Q: What does r²SCAN+rVV10 give for hexagonal Cs₂O₃Os (P6₃/mmc, hexagonal)?
A: The mean Bader basin volume (Cs) is 38.5 Å³, the mean Bader basin volume (Os) is 29.1 Å³ and the mean Bader basin volume (O) is 19.0 Å³.

Q: What does r²SCAN give for orthorhombic Pd₃Te₂ (Ibam, orthorhombic)?
A: The mean Bader basin volume (Pd) is 17.8 Å³ and the mean Bader basin volume (Te) is 23.4 Å³.

Q: What does r²SCAN give for monoclinic AlNbNi₄ (C2/m, monoclinic)?
A: The mean Bader basin volume (Nb) is 12.6 Å³, the mean Bader basin volume (Ni) is 13.5 Å³ and the mean Bader basin volume (Al) is 6.0 Å³.

Task: estimate the r²SCAN result for trigonal F₆FrNaPb (P312, trigonal).
Answer: mean Bader basin volume (Fr) 43.0 Å³, mean Bader basin volume (Na) 8.4 Å³, mean Bader basin volume (Pb) 13.3 Å³ and mean Bader basin volume (F) 18.5 Å³